DFT results

a-La2Si2O7, reaction Si-O + H2 → Si-H + H-O of one molecule with one Si-O bond, at one 1.61 Å bond picked as typical, with the attacked Si bonded to 4 O, and the leaving O to 1 Si and 2 La at angles of 95° and 139° to the bond, with the molecule beside it, before it reacts by r²SCAN+rVV10 (remark: a learned potential made the glass) → interatomic distance from the attacked Si center to the leaving-group O 1.60 Å, distance between the attacked Si and the attacking H of the molecule 3.24 Å, internuclear distance r between the attacking and transferred H atoms of the molecule 0.75 Å, separation between the departing oxygen and the hydrogen being transferred 2.93 Å